* the gas-phase reaction SiBr4 + NH3 → SiBr3(NH2) + HBr: transition-state theory on CCSD(T)//PBE0-D3(BJ) (remark: not checked against measurements; the barrier from the reactants' complex may be much higher) log10(k$_{obs}$/s⁻¹) under pseudo-first-order conditions, 100 Pa co-reactant, 200 °C -4.2, log10(k$_{obs}$/s⁻¹) under pseudo-first-order conditions, 100 Pa co-reactant, 300 °C -3.0, log10(k$_{obs}$/s⁻¹) under pseudo-first-order conditions, 100 Pa co-reactant, 400 °C -2.2
* N_O at the 180° domain wall on (010) in polar orthorhombic HfO$_{2}$ (space group Pca2_1), tetragonal mode preserved across the wall, polar layers in registry, charge state -1, defect at (0.25, 0.75, 0.25) in the nonpolar parent cell, 3-fold coordinated O site, one defect per 106 Å² of wall, wall motion with O remaining inside its cation tetrahedron: LDA on r2SCAN+rVV10 geometries (remark: not checked against measurements) total barrier to moving the same area of domain wall with no defect present 0.377 eV
* amorphous SiC:H dielectric whose H atomic fraction is 42% (represented by Si$_{40}$C$_{44}$H$_{60}$), one H2 molecule, energetically preferred site in one glass model, centered 2.3 Å from the nearest atom of the unperturbed network, closest approach H–H at 2.07 Å, guest at rest: r2SCAN+rVV10 (remark: the glass is a bond-switching model) net Bader charge on the molecule -0.01 e, intramolecular bond length 0.748 Å, max. atomic displ. (host atoms) 0.06 Å, strain energy of the glass network 0.01 eV
* a-InGaZnO$_{4}$ at a low density of 4.75 g/cm³, O atom (bonded to 2 In and 1 Zn; 3.20 Å from the defect) at an O vacancy holding one H (charge -1; as H on metal; the missing O was bonded to 2 In and 1 Ga; nearest metals Ga at 1.9 Å, In at 2.0 Å, In at 3.1 Å, Zn at 3.1 Å and In at 3.8 Å): HSE06 on r2SCAN geometries (remark: such values missed their lab check; a learned potential made the glass; it may ionize in a larger cell; metals trap two of the electrons, and in HSE06 such forms are almost never as stable as charge +1; the sign means little, as η is near 1) nuclear quadrupole coupling constant C_Q of ¹⁷O 3.81 MHz
* cubic titanium mononitride in Fm$\bar{3}$m, free-standing 0.79 nm diameter [111] nanowire, wire stoichiometry Ti$_{19}$N$_{19}$, 38 atoms in the 1D unit cell: PBEsol on rescaled r2SCAN geometries (remark: not checked against measurements) energy per atom relative to the bulk crystal at 0 K 0.958 eV atom⁻¹, excess energy per unit nominal surface area at 0 K 3.24 J/m²
* gaseous MoO2Cl(OMe), name: chloro(methoxo)dioxomolybdenum: B2GP-PLYP-D3(BJ)//ωB97X-D3(BJ) (remark: not checked against measurements) adiabatic IP 10.78 eV, EA_vert 0.60 eV, adiabatic electron affinity (AEA) 1.67 eV, vertical electron detachment energy of the anion 2.27 eV
* second intermediate in the aqueous oxidation of the Ga-Sb bond of GaCl2(H2O)-SbH2 (a cluster model of GaSb) by Br2, 3 further explicit waters, etchant at 1 mol/L, multistep oxidation; at this point: with the bond whole and no new group other than water on the metal after the oxidant has split: ωB97M-V/SMD//B3LYP-D4 WBI(Ga–Sb_leaving) 0.71, central Ga atomic charge (IAO) 0.81 e, leaving Sb atom charge (IAO) 0.84 e
* Mo in Im-3m, vanadium (V, which isn't a vacancy) on Mo's site: r2SCAN (remark: the same calculation in PBEsol missed its lab check) isotropic elastic dipole (positive for lattice expansion) -4.1 eV
* adsorbate-free α-Al$_{2}$O$_{3}$(0001), ordered monolayer of the amine C10H6F17N (R-NH2 → RNH2*, R = 1H,1H,2H,2H-perfluorodecyl), 1-molecule cell, 2.56 molecules/nm²: BEEF-vdW on rev-vdW-DF2 geometries (remark: not checked against measurements) energy change per molecule on reaction of the gas with the uncoated surface (negative if energy is released) -2.15 eV
* gas-phase reaction SiMe3(iBu) → SiMe3 + iBu: a collision-limit estimate on r2SCAN-D4//PBE0-D3(BJ) (remark: not checked against measurements) upper limit of log10 k∞ (k∞ in s⁻¹) at 200 °C -17.1, upper limit of log10 k∞ (k∞ in s⁻¹) at 300 °C -10.6, upper limit of log10 k∞ (k∞ in s⁻¹) at 400 °C -6.0
* thermal atomic layer deposition of IrSi from sequential IrCl(CO)$_{3}$ and SiH$_{3}$CH$_{3}$ pulses on the silicon-terminated IrSi(011) surface (lattice parameters b < a < c), doses: 10 Pa for 2 s then 100 Pa for 10 s, with 5 s purges: a mean-field microkinetic model on RPBE//rev-vdW-DF2 (worse than guessing on published processes) (remark: this model missed its lab check; growth from the precursor alone may be false; the model has no sink for the precursor's carbon, so any that stays limits growth; no sign that the precursor is stable; some by-products' volatility is assumed; a dose's limit may be the assumed depth at some temperatures) upper edge of the ALD window within the scanned range of 50 to 400 °C 300 °C
* gaseous Al(CH2Ph)Cl2: PBE0-D3(BJ) permanent dipole moment 2.04 D, HOMO energy level -6.90 eV, calculated HOMO–LUMO gap 5.72 eV, zero-point vibrational energy 319.6 kJ mol⁻¹, molar entropy under standard conditions of pressure, 298 K 429 J/(mol K), wavenumber of the strongest IR-active mode in the harmonic approximation 717 1/cm
* H-passivated Si(100)-2×1 surface with H–Si–Si–H dimers, ordered monolayer of the alkyne C12H5F17 (Si-H* + R-C≡CH → Si-CH=CHR*, R = 1H,1H,2H,2H-perfluorodecyl), 2-molecule cell, 2.26 molecules/nm²: rev-vdW-DF2 (remark: this kind of calculation missed its lab check; such changes were mostly too negative) surface-dipole contribution to the work function change on coating (vacuum-level step, no band bending) 0.51 eV
* gas-phase dissociation Ga(CH2SiMe3)Cl2 → GaCl2 + CH2SiMe3: B2GP-PLYP-D3(BJ)//ωB97X-D3(BJ) (remark: not checked against measurements) bond cleavage energy at 0 K 3.32 eV
* gaseous RhCp(CO)(PMe3)⁻, doublet, anion of: carbonyl(cyclopentadienyl)(trimethylphosphine)rhodium: ωB97X-D3(BJ) (remark: the ion is at best metastable) shortest distance from the central rhodium atom to a ligand carbon atom 1.836 Å, maximum Rh–C distance (central atom to ligand) 2.765 Å, Rh-P internuclear distance 2.188 Å, carbon–rhodium–cyclopentadienyl angle 139 degrees, C-Rh-P bond angle 95 degrees, angle subtended at Rh by the cyclopentadienyl ring centre and the P atom 126 degrees
* reaction cod* → cyclo[CH2CH2CHCHCH2CHCHCH]* + H* on Rh(111), cod: 1,5-cyclooctadiene: rev-vdW-DF2 (remark: not checked against measurements) Δ$_{r}$E for separately adsorbed species -0.63 eV
* orthorhombic scandium monosilicide(010) surface in Cmcm, outer planes as cut: Sc/Sc/Si/Si at depths of 0.0/2.2/2.8/4.4 Å, axes: 4.0 × 9.9 × 3.7 Å: rev-vdW-DF2 (remark: not checked against measurements) WF 2.97 eV
* free-standing ($\bar{1}$11) slab of monoclinic (P21/c) HfO$_{2}$ with 6 cation layers, without adsorbed species: r2SCAN+rVV10 (remark: not checked against measurements; the k-mesh can miss a band edge) energy from the valence band maximum to the vacuum level (average of both surfaces) 6.85 eV, electron affinity averaged over both surfaces 2.66 eV, calculated energy gap (counting any surface states) 4.19 eV
* gaseous TaCl4(OPh), name: tetrachloro(phenoxo)tantalum: ωB97X-D3(BJ) shortest distance from the central tantalum atom to a ligand chlorine atom 2.279 Å, maximum Ta–Cl distance (central atom to ligand) 2.329 Å, Ta-O internuclear distance 1.858 Å, θ$_{min}$(Cl–Ta–Cl) 89 degrees, widest angle at tantalum between two Ta–Cl bonds 121 degrees, smallest Cl–Ta–O bond angle 88 degrees
* bare AlN(10-10), N atom (in C2H6N; bonded to 2 C, and to Al of the surface) of reacted SiH(NMe2)3 (split into C4H13N2Si (on Al and N) and C2H6N (on Al)), coverage 1.08 per nm²: r2SCAN+rVV10 (remark: other products may be lower) bond length d(N-C) 1.45 Å, N(adsorbate)-Al(surface) bond distance 1.85 Å, vertical position with respect to the top non-H surface atom prior to adsorption 1.9 Å
* 4H-silicon carbide, W dopant on a Si site, 4H polytype, charge -1, spin 3/2, on the hexagonal site of Si, about C3v symmetry, nucleus: W with 4 C at 2.03 to 2.09 Å, part of the defect and with the most spin: HSE06 (remark: transition-metal guests' couplings missed their lab check; the orbital term is left out, and may be large; the isotropic part lacks core polarization; in a test radical the isotropic part was over 25% off the all-electron value) axial hyperfine parameter b for ¹⁸³W (with A∥ = a + 2b) 12.9 MHz
* TiSi in Pnma, (101) surface, outer planes as cut: Ti/TiSi/Si/Si at depths of 0.0/1.0/1.4/2.2 Å, axes: 6.5 × 3.6 × 5.0 Å: RPBE//rev-vdW-DF2 (remark: not checked against measurements) surface energy γ 2.11 J/m²
* gaseous Zr(NHEt)(NMe2)3: PBE0-D3(BJ) min. d(Zr-N) (central atom–ligand) 2.042 Å, longest Zr–N coordination distance at the Zr center 2.063 Å, IAO atomic charge at the Zr center 1.39 e, q(Zr) of the central atom from Bader analysis 2.40 e
* bare Si(100), with buckled dimers (p(2×2)) versus dried amorphous SiO2, with strained, exposed Si and 1.4 free OH per nm², initial uptake of B2H6 with no inhibitor, precursor at 10 Pa: transition-state theory on optB88-vdW//r2SCAN+rVV10 (no better than guessing on published processes) (remark: r2SCAN+rVV10 missed its lab check on sticking probabilities; first steps on ideal surfaces, not a film's selectivity; one patch of a glass that a learned potential made; the limits are for a further step that takes 1 s or no time; the slab has a lower form; this approach missed its lab check on selectivity; uptake on bare Si may be too low) lower bound of the base-10 logarithm of the relative uptake rate on bare silicon versus dried SiO$_{2}$ at 400 °C 1.5, lower bound of the base-10 logarithm of the relative uptake rate on bare silicon versus dried SiO$_{2}$ at 500 °C -1.0, lower bound of the base-10 logarithm of the relative uptake rate on bare silicon versus dried SiO$_{2}$ at 600 °C -2.3, upper bound on log10 of the uptake rate ratio of bare Si to dried SiO$_{2}$ at 400 °C 4.2, upper bound on log10 of the uptake rate ratio of bare Si to dried SiO$_{2}$ at 500 °C 5.3, upper bound on log10 of the uptake rate ratio of bare Si to dried SiO$_{2}$ at 600 °C 5.4
* beta-silicon nitride, C dopant on a Si site, charge +1, spin 1/2, about Cs symmetry, nucleus: Si with 4 N at 1.73 to 1.75 Å, 3.35 Å from the atom with the most spin, mean of 2 alike: PBEsol on HSE06 geometries (remark: the isotropic part lacks core polarization) ²⁹Si isotropic hyperfine coupling constant 3.37 MHz, axial spin-dipolar term b of the ²⁹Si A-tensor (A∥ = a$_{iso}$ + 2b) -0.56 MHz
* cubic gold in Fm$\bar{3}$m, substitutional Mg dopant: PBEsol (remark: this method missed its lab check) formation energy change ΔE$_{form}$ for a -1.5% hydrostatic change in cell volume -8 meV, formation energy change ΔE$_{form}$ for a +1.5% hydrostatic change in cell volume 4 meV, ΔE$_{f}$ at -2% biaxial strain in the (111) plane -19 meV, ΔE$_{f}$ at +2% biaxial strain in the (111) plane -7 meV, strain-induced shift in formation energy, uniaxial stress along [100], ε = -1% -3 meV, strain-induced shift in formation energy, uniaxial stress along [100], ε = +1% -2 meV
* GaAs (F-43m) with Sn on 6.25% of the Ga sites (1.4×10²¹ cm⁻³), periodic array of neutral dopants, at the undoped r2SCAN lattice, no spin-orbit coupling: r2SCAN (remark: the same calculation in HSE06 missed its lab check; the Fermi level is uncertain; the sampled k-points may miss some valleys) Fermi energy E$_{F}$ above the valence-band maximum (VBM) 1.708 eV, optical band gap widening 0.867 eV
* gaseous AuMe, name: methylgold: ωB97M-V//ωB97X-D3(BJ) Au 6s character of the orbital vacated on vertical ionization 45 %, C 2p character of the orbital vacated on vertical ionization 30 %, Au 5d character of the orbital vacated on vertical ionization 22 %, rms radius of the orbital vacated by ionization without geometry relaxation 1.6 Å
* surface reaction CH$_{3}$CH$_{2}$C(O)CHCCC* + O* ⟶ CH$_{3}$CHC(O)CHCCC* + OH* on the Ir(211) slab: r2SCAN+rVV10//rev-vdW-DF2 (remark: the same calculation in rev-vdW-DF2 missed its lab check) E$_{a}$ relative to separately adsorbed reactants 1.56 eV
* monoclinic P21/c phase of HfO$_{2}$ with 6.25% of its cations replaced by La, one adjacent cation plane after another along the c axis of the polar phase, and 1.56% of its O atoms removed for charge neutrality, relaxed lattice, Hf$_{30}$La$_{2}$O$_{63}$ simulation cell: PBEsol (remark: not checked against measurements) shortest edge length of the pseudo-cubic unit cell 5.141 Å, pseudocubic lattice parameter b$_{pc}$, with a$_{pc}$ ≤ b$_{pc}$ ≤ c$_{pc}$ 5.208 Å, largest pseudocubic lattice parameter 5.295 Å
* Si_N in free-standing monolayer h-BN: r2SCAN+rVV10 (remark: such values missed their lab check) donor level (+1/0) above E$_{v}$ -0.23 eV, vacuum-referenced (+1/0) charge transition level -6.27 eV, acceptor level (0/-1) above E$_{v}$ 2.70 eV, vacuum-referenced (0/-1) charge transition level -3.35 eV
* solid In$_{2}$O$_{3}$ in Ia-3, etch reaction 1/2 In2O3(s) + 3 CH3SH(g) → In(SCH3)3(g) + 1.5 H2O(g): rev-vdW-DF2//r2SCAN+rVV10 (remark: only r2SCAN+rVV10 has a lab check's verdict) energy change of the overall reaction per etched atom 0.39 eV